First-principles data

compound & symmetry & system & theory & remark & surface energy [J/m2] \\
\hline
Zn3SSeTe & Cm & (010) surface, 6.1 Å film & PBE+D3(BJ) & doubtful: it includes the strain energy of another functional's geometry & 0.53 \\